GGA-PBEsol predicts that the Au monomer at an A step (square microfacet) on Cu(111) has an energy at the step's foot relative to the terrace of -0.669 eV.